Computed values

The (11-21) surface of AgY2Si3 (P6/mmm) was studied in r2SCAN, where its surface energy equals 1.20 J m-2.
The (010) surface of CdZnTe2 (Pna21) was studied in r2SCAN+rVV10, where its surface energy equals 0.36 J m-2.
SnIn2ZnSb4 (I-42m) was studied in r2SCAN+rVV10, where its E_form equals -0.14 eV atom⁻¹.
Within r2SCAN, Hf3GaGd2N3 (Cmcm) is found to have a bulk elastic modulus of 159 GPa.
Within PBEsol, Mo5N8 (Cmcm) is found to have an E_form of -0.33 eV atom⁻¹.
Within r2SCAN, WIr3Al3Si2 (Cmmm) is found to have an E_form of -0.69 eV atom⁻¹.
The (001) surface of Nb4Sc4Ba7RbO24 (Cm) was studied in r2SCAN (remark: may be polar), where its surface energy equals 1.00 J m-2.
Within DD-r2SCANH with spin-orbit coupling, GaTlNaKF6 (P4_2/mmc) is found to have a DD-r²SCANH E_g(min. direct) − E_g(fundamental) of 0.06 eV.
TlKCS3 (Cc) was studied in r2SCAN+rVV10, where its bulk elastic modulus equals 17 GPa.
K2NaGaAs2 (Ibam) was studied in HSE06+D3, where its E_form equals -0.63 eV atom⁻¹.
Within r2SCAN, the (112) surface of Co5FeTi2 (P4/mmm) is found to have a surface energy of 2.29 J m-2.
Within HSE06, K4Ga2O7 (P-1) is found to have a computed E_g of 4.12 eV.